Crystal, Space group, Functional, Mean atomic volume [Å³ per atom]
tetragonal WPd7, I4/mmm, PET-MAD-S 1.6 (machine-learned potential), 14.9
orthorhombic ordered SrSe0.25Te0.75, Cmmm, PET-MAD-S 1.6 (machine-learned potential), 35.7